DFT results

| Formula | Space group | System | Theory | Remark | Result |
|---|---|---|---|---|---|
| monoclinic hafnium zirconate (HfZrO4) | Pc | substitutional Mg on the Hf site (Mg_Hf), spin magnetic moments of 1 and 0 μB in charge states +1 and 0, respectively, metastable in charge state 0 | DFT-r2SCAN | the same atoms are lower as another defect; from an extrapolated curve; such values missed their lab check | E_rel (q = +1, from the q = 0 geometry) 0.89 eV; Huang–Rhys factor in charge state +1, starting from the geometry of charge state 0 22 |
| 3C-carborundum | - | Si-site vacancy (V_Si), spin magnetic moments of 2 and 3 μB in charge states 0 and -1, respectively, metastable in charge state 0 | DD-r2SCAN | may be a broken-symmetry spin state; such values missed their lab check | E_rel (q = 0, from the q = -1 geometry) 0.23 eV; Huang–Rhys factor in charge state 0, starting from the geometry of charge state -1 3.5; effective phonon energy at charge 0, 0/-1 configuration coordinate 55 meV; E_rel (q = -1, from the q = 0 geometry) 0.23 eV; Huang–Rhys factor in charge state -1, starting from the geometry of charge state 0 3.5; effective phonon energy at charge -1, 0/-1 configuration coordinate 55 meV |
| m-hafnium dioxide | - | substitutional Ag on the Hf site (Ag_Hf), total spin moment of 0 μB in the -1 charge state and 1 μB in the -2 charge state | DFT-r2SCAN | such values missed their lab check | E_rel (q = -1, from the q = -2 geometry) 0.97 eV; Huang–Rhys factor in charge state -1, starting from the geometry of charge state -2 30; effective phonon energy at charge -1, -1/-2 configuration coordinate 26 meV; E_rel (q = -2, from the q = -1 geometry) 1.08 eV; Huang–Rhys factor in charge state -2, starting from the geometry of charge state -1 36; effective phonon energy at charge -2, -1/-2 configuration coordinate 24 meV |
| zircon-type hafnium orthosilicate | - | Hf-site vacancy (V_Hf), total spin moment of 1 μB in the -3 charge state and 0 μB in the -4 charge state | HISS | one charge is never the lowest (negative U); such values missed their lab check | E_rel (q = -3, from the q = -4 geometry) 1.46 eV; Huang–Rhys factor in charge state -3, starting from the geometry of charge state -4 34; effective phonon energy at charge -3, -3/-4 configuration coordinate 37 meV; E_rel (q = -4, from the q = -3 geometry) 1.71 eV; Huang–Rhys factor in charge state -4, starting from the geometry of charge state -3 35; effective phonon energy at charge -4, -3/-4 configuration coordinate 45 meV |
| zinc-blende ZnS | - | substitutional Sn on the Zn site (Sn_Zn), total spin moment of 0 μB in the +2 charge state and 1 μB in the +1 charge state | DFT-r2SCAN | such values missed their lab check | E_rel (q = +2, from the q = +1 geometry) 0.64 eV; Huang–Rhys factor in charge state +2, starting from the geometry of charge state +1 19; effective phonon energy at charge +2, +2/+1 configuration coordinate 33 meV; E_rel (q = +1, from the q = +2 geometry) 0.70 eV; Huang–Rhys factor in charge state +1, starting from the geometry of charge state +2 22; effective phonon energy at charge +1, +2/+1 configuration coordinate 31 meV |
| diamond cubic Si | Fd-3m | Al on Si's site next to Au on Si's site, net spin 1 μB at charge -1 and 0 μB at charge -2 | DD-r2SCAN | such values missed their lab check | E_rel (q = -1, from the q = -2 geometry) 0.13 eV; Huang–Rhys factor in charge state -1, starting from the geometry of charge state -2 8.4; effective phonon energy at charge -1, -1/-2 configuration coordinate 15 meV; E_rel (q = -2, from the q = -1 geometry) 0.13 eV; Huang–Rhys factor in charge state -2, starting from the geometry of charge state -1 8.4; effective phonon energy at charge -2, -1/-2 configuration coordinate 15 meV |
| β-trisilicon tetranitride | - | interstitial Si (Si_i), total spin moment of 0 μB in the +2 charge state and 1 μB in the +1 charge state | HISS | such values missed their lab check | E_rel (q = +2, from the q = +1 geometry) 0.87 eV; Huang–Rhys factor in charge state +2, starting from the geometry of charge state +1 17; effective phonon energy at charge +2, +2/+1 configuration coordinate 44 meV; E_rel (q = +1, from the q = +2 geometry) 0.76 eV; Huang–Rhys factor in charge state +1, starting from the geometry of charge state +2 25; effective phonon energy at charge +1, +2/+1 configuration coordinate 24 meV |
| monoclinic ZrO2 | P21/c | Li on Zr's site, net spin 1 μB at charge 0 and 0 μB at charge -1 | HISS | such values missed their lab check | E_rel (q = 0, from the q = -1 geometry) 1.71 eV; Huang–Rhys factor in charge state 0, starting from the geometry of charge state -1 41; effective phonon energy at charge 0, 0/-1 configuration coordinate 38 meV; E_rel (q = -1, from the q = 0 geometry) 1.72 eV; Huang–Rhys factor in charge state -1, starting from the geometry of charge state 0 41; effective phonon energy at charge -1, 0/-1 configuration coordinate 38 meV |
| alpha-quartz SiO2 | P3221 | Re on Si's site, net spin 4 μB at charge -1 and 3 μB at charge -2, in a metastable form at charge -2 | DD-r2SCAN | the spin is unsure; such values missed their lab check | E_rel (q = -1, from the q = -2 geometry) 2.63 eV; E_rel (q = -2, from the q = -1 geometry) 0.95 eV |
| zinc-blende SiGe | - | Ge-site vacancy (V_Ge), ordered-alloy cell, N↑ − N↓ equivalent to 0 μB with defect charge 0 and 1 μB with defect charge -1 | DFT-HSE06 | the same atoms are lower as another defect; the spin is unsure; such values missed their lab check | E_rel (q = 0, from the q = -1 geometry) 0.16 eV; Huang–Rhys factor in charge state 0, starting from the geometry of charge state -1 14; effective phonon energy at charge 0, 0/-1 configuration coordinate 11 meV; E_rel (q = -1, from the q = 0 geometry) 0.20 eV; Huang–Rhys factor in charge state -1, starting from the geometry of charge state 0 17; effective phonon energy at charge -1, 0/-1 configuration coordinate 12 meV |
| α-aluminium oxide | - | Au interstitial (Au_i), total spin moment of 0 μB in the +5 charge state and 1 μB in the +4 charge state | HISS | the same atoms are lower as another defect; one charge is never the lowest (negative U); an unsure charge correction; such values missed their lab check | E_rel (q = +5, from the q = +4 geometry) 1.60 eV; Huang–Rhys factor in charge state +5, starting from the geometry of charge state +4 21; effective phonon energy at charge +5, +5/+4 configuration coordinate 70 meV; E_rel (q = +4, from the q = +5 geometry) 1.72 eV; Huang–Rhys factor in charge state +4, starting from the geometry of charge state +5 25; effective phonon energy at charge +4, +5/+4 configuration coordinate 63 meV |
| α-gallium(III) nitride | - | substitutional B on the Ga site (B_Ga), total spin moment of 1 μB in the +1 charge state and 0 μB in the 0 charge state | DD-r2SCAN | from an extrapolated curve; such values missed their lab check | E_rel (q = +1, from the q = 0 geometry) 1.61 eV; Huang–Rhys factor in charge state +1, starting from the geometry of charge state 0 40 |